Calculated properties

Crystal, Space group, System, Method, Remark, Result
a-SiO₂ with 4.1 surface OH sites per nm², -, "band of the antisymmetric deformation of CH3 bonded to O (6 modes per cell) at the reacting site before the step O-H* + O-Hf(OMe)3* → (O)2Hf(OMe)2* + MeOH (earlier: Hf(OMe)4 monomer binds at O-H and loses OMe as MeOH), A_cell = 1.5 nm²", r²SCAN+rVV10, "such values missed their lab check in r2SCAN+rVV10; one small patch, and a learned potential made the glass", harmonic frequency ω of the band's lowest-frequency mode 1484 cm^-1; ω_harm (highest mode of the band) 1494 cm^-1
gas-phase protolysis TaH2Cp2I + HI → TaHCp2I2 + H2, -, -, r²SCAN-D4//ωB97X-D3(BJ), the same calculation in ωB97M-V missed its lab check on transition metals' reaction enthalpies, enthalpy of reaction at 298 K -67.2 kJ mol⁻¹
a-InGaZnO (In:Ga:Zn = 2:1:2), -, "O atom (bonded to 2 In, 1 Ga and 1 Zn; to 1 In, 1 Ga and 1 Zn without the defect; 2.66 Å from the defect) at an O vacancy holding one H (charge -1; as H on metal; the missing O was bonded to 2 In and 1 Ga; nearest metals Ga at 1.6 Å, In at 1.6 Å, In at 2.8 Å, Ga at 3.2 Å and Zn at 3.5 Å)", r2SCAN, "not checked against measurements; a learned potential made the glass; it may ionize in a larger cell; metals trap two of the electrons, and in HSE06 such forms are almost never as stable as charge +1; without the cell's charged background, about 0.2 eV higher per unit of positive charge; with the core hole its sign may differ", initial-state contribution to the O 1s binding energy shift from the average over O atoms in the defect-free film 0.07 eV; defect-induced initial-state shift in the O 1s binding energy of the same atom 0.44 eV
a-InGaZnO (In:Ga:Zn = 5:1:3), -, "In atom (bonded to 5 O at 2.05 to 2.29 Å), pristine structure from quench run 6", LAK on r²SCAN geometries, "such values missed their lab check, which had only other elements; a learned potential made the glass", quadrupole coupling constant C_Q of ¹¹⁵In 352 MHz
anatase cell of 16 TiO₂ units with 1 Pb and 2 Ta occupying Ti positions, -, "most stable configuration found, fully relaxed cell, P1 symmetry, ideal anatase axes with a ≤ b", PBEsol, not checked against measurements, lattice parameter a 3.788 angstrom; b 3.798 angstrom; c 10.153 angstrom; volume per f.u. 36.51 Å³; max. cell-angle deviation from 90° 0.3 °
GaN (gallium nitride), -, "P_N–Nᵢ complex, charge -1, C1 symmetry, local vibrational mode: the highest of 3 found about its light atoms, shared by the defect's P and N", r2SCAN, -, kinetic energy distribution (KED) fraction for the N atom in the defect 0.74; kinetic energy distribution (KED) fraction for the P atom in the defect 0.18; angle between the c axis and the displacement of the defect N atom 60 °
MoC, P-6m2, Be migration by the interstitial mechanism, r2SCAN, -, q_Bader(Be) at the transition state 1.45 e; local magnetic moment on Be in the transition state 0 μB; transition-state relaxation volume 8.3 Å³; minimum Be-C distance at the transition state 1.77 angstrom; minimum Be-Mo distance at the transition state 2.16 angstrom
As vacancy near the Al₂O₃/cation-terminated In₀.₅Ga₀.₅As(001) interface, -, "2.0 Å into the In₀.₅Ga₀.₅As from interface 1, the upper cation-terminated (001) face of In₀.₅Ga₀.₅As against Al₂O₃, site bonded to 2 Ga + 2 In", HSE06, one site in one model; one charge is only metastable; includes a wider rearrangement of the stack; this method missed its lab check; includes rebonding, ε_vert(-2→-1) − E_VBM(In₀.₅Ga₀.₅As) 0.89 eV; Franck-Condon shift in the final state of the -2 → -1 charge transition 1.05 eV; ΔQ (-1/-2) 41.4 amu^½ Å
"bare tetragonal SrTiO3(001), TiO2-ended", -, "ordered monolayer of the phosphonic acid C8H19O3P (R-PO(OH)2 → RPO3H* + H*, R = octyl, H* on a surface anion), coverage 3.3 molecules nm⁻², 1 per surface cell", optB88-vdW on rev-vdW-DF2 geometries, not checked against measurements, energy change per molecule on reaction of the gas with the uncoated surface (negative if energy is released) -4.11 eV
gaseous Ge(vinyl)4, -, name: tetravinylgermane, binary-encounter-Bethe (BEB) theory on G0W0 levels//ωB97X-D3(BJ), not checked against measurements, Maxwell-averaged electron ionisation rate coefficient ⟨σv⟩ at T_e = 2 eV 7.4e-16 m³/s; Maxwell-averaged electron ionisation rate coefficient ⟨σv⟩ at T_e = 3 eV 5.8e-15 m³/s; Maxwell-averaged electron ionisation rate coefficient ⟨σv⟩ at T_e = 5 eV 3.7e-14 m³/s; Maxwell-averaged electron ionisation rate coefficient ⟨σv⟩ at T_e = 10 eV 1.8e-13 m³/s
amorphous gallium zinc oxide with an atomic Ga:Zn ratio of 1:2, -, "O atom (neighbours Ga at 1.87 Å (which has 4 O), Ga at 1.95 Å (4 O), Zn at 2.07 Å (4 O), Zn at 2.16 Å (4 O); 2.89 Å from the defect) at an O vacancy (charge +2; the missing O was bonded to 3 Zn; nearest metals Zn at 2.1 Å, Zn at 2.7 Å, Zn at 2.7 Å, Ga at 3.2 Å and Zn at 3.3 Å), 1 eV smearing, energy calibration from the experimental ZnO peak position", LAK with a full core hole on r²SCAN geometries, not checked against measurements; a learned potential made the glass; includes a lasting rearrangement of the glass, maximum cross-section σ_max of the 1st of 3 O K-edge absorption peaks 1.26 Mb; maximum cross-section σ_max of O K-edge absorption peak 2 of 3 0.59 Mb; absolute height of the 3rd of 3 oxygen K-edge absorption peaks 0.43 Mb
"aqueous oxidation of the Si-Ge bond of SiH2-Ge on an edge of a ten-atom cage cut from silicon and capped with H, as on a (100) face, with Si elsewhere (a cluster model of SiGe) by peracetic acid", -, "3 extra explicit waters, c(etchant) = 1 mol/L, oxidation in one step", r²SCAN-D4/SMD//B3LYP-D4, this method missed its lab check, "reactant-complex free energy at 25 °C, referenced to the free reactants 24.7 kJ mol⁻¹; Gibbs free energy of the product complex relative to the separated reactants at 25 °C -365.7 kJ mol⁻¹"
m-phase HfO₂(001) contacted on both sides by Ti₃AlC(001), -, "Ti atom (bonded to 1 O at 2.15 Å, 1 C at 2.15 Å, 1 B at 2.23 Å and 2 Al at 2.78 to 2.88 Å; bonded to the added B; in the electrode's outer plane) at interstitial B (0.6 Å outside the electrode's outer plane) in a stack", LAK ΔSCF on r²SCAN geometries, atoms' shifts narrowly missed their lab check; one small model of the interface; the stack's own moments are left out, "Ti 2p3/2 CEBE (zero at E_F, scale calibrated to one measured line) 454.41 eV; Ti 2p core-level shift relative to the mean binding energy inside the defect-free electrode 0.30 eV"
diamond cubic Si, Fd-3m, "As on Si's site next to interstitial N, net spin 1 μB at charge +1 and 0 μB at charge 0", HISS, one charge is never the lowest (negative U), ΔQ (+1/0) 2.58 amu^½ Å; peak atomic displacement for the +1/0 charge-state pair 0.19 angstrom
oxidation of the Si–Ge bond in SiH₂(OH)-GeH₃ (a cluster model of SiGe) by aqueous H₂O₂ in the presence of F⁻, -, "cluster + 3 explicit waters, 1 mol dm⁻³ etchant as a preassociated complex, competing non-lowest path, multistep oxidation", ωB97M-V/SMD//B3LYP-D4, this method missed its lab check; ωB97M-V's barriers for Ge and SiGe are far above those from measured etch rates, "free energy of activation ΔG_act (25 °C, max. rise from reactants or any prior minimum) 70.1 kJ mol⁻¹"
gaseous TaCl4(OAc), -, name: (acetato)tetrachlorotantalum, G0W0@ωB97X-D3(BJ)//ωB97X-D3(BJ), not checked against measurements, "vertical ionization energy from occupied level 19 (counted from the HOMO, degenerate levels as one) 17.9 eV; vertical ionization energy from occupied level 20 (counted from the HOMO, degenerate levels as one) 19.6 eV; vertical ionization energy from occupied level 21 (counted from the HOMO, degenerate levels as one) 24.6 eV; vertical ionization energy from occupied level 22 (counted from the HOMO, degenerate levels as one) 25.1 eV; vertical ionization energy from occupied level 23 (counted from the HOMO, degenerate levels as one) 25.3 eV; vertical ionization energy from occupied level 24 (counted from the HOMO, degenerate levels as one) 31.5 eV"
TiN(111) with NH adsorbed at 100% of the lattice positions that the next N atoms would occupy, -, "C atom (bonded to H, O and 2 C) of intact adsorbed AlMe2(OiPr), areal coverage of 1.08 per square nanometer", RPBE ΔSCF on r²SCAN+rVV10 geometries, not checked against measurements; an idealized termination; the hole is probably overscreened in this small cell, "core-level C 1s binding-energy shift (relative to C bonded to H, O and 2 C in gaseous AlMe2(OiPr), after adding the adsorbate-free surface's work function) -2.35 eV"
gas-phase dissociation MgPhCl → MgCl + Ph, -, -, r²SCAN-D4//ωB97X-D3(BJ), not checked against measurements, ΔE_diss(0 K) 2.77 eV
gas-phase dissociation TeH(NHtBu) → TeH + NHtBu, -, -, PBE0-D3(BJ)//ωB97X-D3(BJ), not checked against measurements, ΔE_diss(0 K) 1.90 eV
GaP (gallium phosphide), F4̄3m, "lattice P atom given an initial recoil energy, PKA coordinated by 4 Ga, 144-atom supercell, 0 K, recoil direction [0.17 -1 0.01], 48° from the direction to a bonded neighbor, impact parameter 1.6 Å with the Ga atom 4.2 Å ahead, single trajectory, PKA energy 17.2 eV", r²SCAN molecular dynamics, -, instantaneous KE of the primary recoil (t = 4.38 fs) 15.93 eV; instantaneous KE of the primary recoil (t = 5.51 fs) 15.26 eV; instantaneous KE of the primary recoil (t = 7.85 fs) 13.66 eV; instantaneous KE of the primary recoil (t = 11.63 fs) 11.22 eV; instantaneous KE of the primary recoil (t = 17.23 fs) 9.35 eV; instantaneous KE of the primary recoil (t = 26.35 fs) 8.08 eV
a-InGaZnO (In:Ga:Zn = 5:1:6), -, "O atom (bonded to 2 In and 2 Zn; to 1 In and 2 Zn without the defect; 2.57 Å from the defect) at interstitial H (charge -1; as H on metal; nearest metals Zn at 1.7 Å, In at 1.9 Å, Zn at 2.2 Å, Zn at 3.3 Å and In at 3.5 Å)", HSE06 on r²SCAN geometries, such values missed their lab check; a learned potential made the glass; usually not the lowest form at this charge, C_Q (e²qQ/h) of ¹⁷O 2.76 MHz
zincblende zinc sulfide, -, point defect Cr_Zn, DD-RSH-CAM, this method missed its lab check on levels, emission FWHM at room temperature for electron capture in charge state +1 0.42 eV
wurtzite AlN with Mg on 8.33% of the cation sites and Zr on 8.33% of the cation sites, -, "(0001) film at +1% biaxial strain, one quasi-random Al40Mg4Zr4N48 cell, uniform polarization reversal through the layered hexagonal structure", PBEsol, not checked against measurements, "transition-state energy for polarization switching, relative to the initial polar state 222.9 meV per formula unit; energy difference between the reversed and initial states at fixed dopant positions 2.3 meV per formula unit; spontaneous polarisation along c, taken as half the switched charge 116.7 μC/cm²"
the aqueous cleavage of the Y-O bond of Y(OH)2(H2O)-OY(OH)2(H2O) (a cluster model of Y2O3) by HF2⁻, -, "3 further explicit waters, etchant at 1 mol/L, a path on which the metal first binds the new group", ωB97M-V/SMD//B3LYP-D4, "this method missed its lab check; includes the metal's uptake of water; the metal may hold too few waters; forms with a further bridge, which can be much lower, were left out", electronic energy change on forming the reactant complex from the isolated reactants -185.4 kJ mol⁻¹
gaseous Ru(CH3)2(CO)2, -, -, ωB97X-D3(BJ), -, μ_tot 2.13 D
"(Mg, Hf)-codoped w-GaN with Mg on 16.7% and Hf on 16.7% of cation sites", -, "(0001) film, 0% epitaxial strain, one Ga₃₂Mg₈Hf₈N₄₈ SQS supercell", r²SCAN+rVV10, -, "average Z*_Born(Ga) for directions perpendicular to c 2.69 e; Z*_33(Ga), mean, with axis 3 along c 2.80 e; average Z*_Born(Mg) for directions perpendicular to c 1.88 e; Z*_33(Mg), mean, with axis 3 along c 2.04 e; average Z*_Born(Hf) for directions perpendicular to c 3.51 e; Z*_33(Hf), mean, with axis 3 along c 3.97 e"
m-hafnium oxide, -, "Sc_Hf–Ta_Hf complex, charge +1, spin 1/2, about C1 symmetry, nucleus: O with 2 Hf at 2.14 to 2.24 Å and 1 Sc at 2.19 Å, with the most spin", r²SCAN on HSE06 geometries, in a test radical the isotropic part was over 25% off the all-electron value, a_iso(¹⁷O) -80.0 MHz; ¹⁷O anisotropic hfi parameter (A∥ − a)/2 -102 MHz
the aqueous equilibrium [La(C3H2O4)(H2O)8]⁺ + C3H2O4²⁻ ⇌ [La(C3H2O4)2(H2O)7]⁻ + H2O, -, "ligand, in any protonation state: malonate", PBE0-D3(BJ)/SMD//B3LYP-D4 with no outer waters, the same calculation in ωB97M-V/SMD missed its lab check; the method's mean absolute error on like measurements is 10.0 log units, lg K for complex formation at 25 °C 8.3
"PtCl₂(CO)₂* → PtCl(CO)₂* + Cl* step on PtSi(011) with Si termination, axes b < a < c, and 5.7 I per nm² preadsorbed", -, lateral cell area: 1.58 nm², RPBE//rev-vdW-DF2, "the surface itself rearranges; it may split as it lands; the barrier may be far too high, as the top wasn't joined to the reactant; no saddle, as the path falls straight to the products; the reactant is unbound in this method, so this means little", "maximum energy along the proposed reaction path, relative to the adsorbed reactant 1.94 eV"
bare bixbyite In2O3(111), -, "surface In atom (bonded to 5 O, and to Cl of the adsorbate; 0.9 Å below the adsorbate-free surface's top heavy atom) beside intact adsorbed HfCl4, coverage 0.56 per nm²", HSE06 ΔSCF on r²SCAN+rVV10 geometries, "its lab check passed, but had no case like this; partly dissociated, with a bond stretched by over 18%; its calibration, in a metal, may not carry over; at best metastable, as a reacted form is lower", "In 3d5/2 BE (vs. E_vac of the adsorbate-free surface, one-point calibration to experiment) 449.59 eV"
bare rutile SnO2(110), -, "ordered monolayer of the carboxylic acid C13H23F3O2 (R-COOH → RCOO* + H*, R = 12,12,12-trifluorododecyl, H* on a surface anion)", rev-vdW-DF2, "not checked against measurements; sensitive to the slab's thickness; a small difference, which magnifies errors", "reaction energy ΔE_r per molecule inserted into the monolayer (from 2.33 to 3.11 molecules/nm², negative if downhill) -2.7 eV"
zincblende SiGe, -, "Sb_Si–Oᵢ complex, an ordered alloy, charge -1, Cs symmetry, local vibrational mode: the highest of 8, an asymmetric Si-O-Si stretch", r2SCAN, -, harmonic wavenumber shift Δν on substituting ¹⁸O for ¹⁶O at the defect's oxygen site -29.8 cm^-1